First-principles data

Q: What does DD-r2SCANH with spin-orbit coupling give for In2TeS2 [I41md]?
A: The DD-r²SCANH direct–fundamental gap difference Eg,dir − Eg is 0.00 eV.

Task: estimate the DD-r2SCANH with spin-orbit coupling result for powellite (calcium molybdate).
Answer: DD-r²SCANH direct–fundamental gap difference Eg,dir − Eg 0.00 eV

Q: What does DD-r2SCANH with spin-orbit coupling give for Na₃SbSe₃ [P2₁3]?
A: The DD-r²SCANH direct–fundamental gap difference Eg,dir − Eg is 0.07 eV.

Task: estimate the DD-r2SCANH with spin-orbit coupling result for Cd4Te3Se [I-42m].
Answer: DD-r²SCANH direct–fundamental gap difference Eg,dir − Eg 0.00 eV

Q: What does DD-r2SCANH with spin-orbit coupling give for AsBCd₃O₇ [Pna2₁]?
A: The DD-r²SCANH direct–fundamental gap difference Eg,dir − Eg is 0.23 eV.

Q: What does DD-r2SCANH give for TmOCl [R-3m] (remark: 4f levels left out)?
A: The DD-r²SCANH direct–fundamental gap difference Eg,dir − Eg is 0.42 eV.

Q: What does DD-r2SCANH with spin-orbit coupling give for AgAlMg₂Se₄ [I-42m]?
A: The DD-r²SCANH direct–fundamental gap difference Eg,dir − Eg is 0.00 eV.

Task: estimate the DD-r2SCANH with spin-orbit coupling result for CdMgO₂ [R-3m].
Answer: DD-r²SCANH direct–fundamental gap difference Eg,dir − Eg 0.49 eV

Q: What does DD-r2SCANH with spin-orbit coupling give for AgBa₂O₄Sc [P4/mmm]?
A: The DD-r²SCANH direct–fundamental gap difference Eg,dir − Eg is 0.19 eV.

Task: estimate the DD-r2SCANH with spin-orbit coupling result for AgAsO3 [C2/c].
Answer: DD-r²SCANH direct–fundamental gap difference Eg,dir − Eg 0.22 eV

Q: What does DD-r2SCANH with spin-orbit coupling give for AgAlSSe [Cc]?
A: The DD-r²SCANH direct–fundamental gap difference Eg,dir − Eg is 0.00 eV.

Q: What does DD-r2SCANH with spin-orbit coupling give for Ag₂KS₄Sb [I-42m]?
A: The DD-r²SCANH direct–fundamental gap difference Eg,dir − Eg is 0.82 eV.

Q: What does DD-r2SCANH with spin-orbit coupling give for CdMg₃S₄ [I-42m]?
A: The DD-r²SCANH direct–fundamental gap difference Eg,dir − Eg is 0.00 eV.

Q: What does DD-r2SCANH with spin-orbit coupling give for O₅Sc₂Sn [C2/c]?
A: The DD-r²SCANH direct–fundamental gap difference Eg,dir − Eg is 0.00 eV.

Task: estimate the DD-r2SCANH result for titanium dioxide-II.
Answer: DD-r²SCANH direct–fundamental gap difference Eg,dir − Eg 0.04 eV

Task: estimate the DD-r2SCANH with spin-orbit coupling result for zirconium titanate [P2₁2₁2].
Answer: DD-r²SCANH direct–fundamental gap difference Eg,dir − Eg 0.00 eV

Q: What does DD-r2SCANH with spin-orbit coupling give for lanthanum oxycarbonate [C2/c]?
A: The DD-r²SCANH direct–fundamental gap difference Eg,dir − Eg is 0.00 eV.

Q: What does DD-r2SCANH with spin-orbit coupling give for Na3AgSe2 [Ibam]?
A: The DD-r²SCANH direct–fundamental gap difference Eg,dir − Eg is 0.00 eV.

Task: estimate the DD-r2SCANH with spin-orbit coupling result for Ag₂BeSe₄Si [I-4].
Answer: DD-r²SCANH direct–fundamental gap difference Eg,dir − Eg 0.01 eV

Q: What does DD-r2SCANH with spin-orbit coupling give for monoclinic GaInO₃ [C2/m]?
A: The DD-r²SCANH direct–fundamental gap difference Eg,dir − Eg is 0.06 eV.

Q: What does DD-r2SCANH with spin-orbit coupling give for zinc rhodium oxide spinel?
A: The DD-r²SCANH direct–fundamental gap difference Eg,dir − Eg is 0.00 eV.

Task: estimate the DD-r2SCANH with spin-orbit coupling result for gallium monoxide [Imm2].
Answer: DD-r²SCANH direct–fundamental gap difference Eg,dir − Eg 0.00 eV

Q: What does DD-r2SCANH with spin-orbit coupling give for AgAsIn₂Se₂ [Cc]?
A: The DD-r²SCANH direct–fundamental gap difference Eg,dir − Eg is 0.03 eV.

Q: What does DD-r2SCANH with spin-orbit coupling give for MgTe₄Zn₃ [Pmn2₁]?
A: The DD-r²SCANH direct–fundamental gap difference Eg,dir − Eg is 0.00 eV.

Q: What does DD-r2SCANH with spin-orbit coupling give for NbO₅Ta [Pnma]?
A: The DD-r²SCANH direct–fundamental gap difference Eg,dir − Eg is 0.00 eV.

Task: estimate the DD-r2SCANH with spin-orbit coupling result for YWN3 [C2/c].
Answer: DD-r²SCANH direct–fundamental gap difference Eg,dir − Eg 0.14 eV

Q: What does DD-r2SCANH with spin-orbit coupling give for AsBa₃P₂ [P-62m]?
A: The DD-r²SCANH direct–fundamental gap difference Eg,dir − Eg is 0.03 eV.

Task: estimate the DD-r2SCANH with spin-orbit coupling result for GaN₂Sc [Pna2₁].
Answer: DD-r²SCANH direct–fundamental gap difference Eg,dir − Eg 0.00 eV

Task: estimate the DD-r2SCANH with spin-orbit coupling result for GeMo₄S₈ [F-43m].
Answer: DD-r²SCANH direct–fundamental gap difference Eg,dir − Eg 0.34 eV

Q: What does DD-r2SCANH with spin-orbit coupling give for CuS₂Sc [P3m1]?
A: The DD-r²SCANH direct–fundamental gap difference Eg,dir − Eg is 0.71 eV.

Task: estimate the DD-r2SCANH with spin-orbit coupling result for Mg2HgCdS4 [P-4m2].
Answer: DD-r²SCANH direct–fundamental gap difference Eg,dir − Eg 0.00 eV

Task: estimate the DD-r2SCANH with spin-orbit coupling result for O₉Se₃Tl₂ [P2₁/c].
Answer: DD-r²SCANH direct–fundamental gap difference Eg,dir − Eg 0.00 eV